{"compound": "Cu13Co2", "space_group": "C2/m", "method": "r2SCAN meta-GGA", "mean distance between the copper site and the 8 closest atoms [angstrom]": 2.531}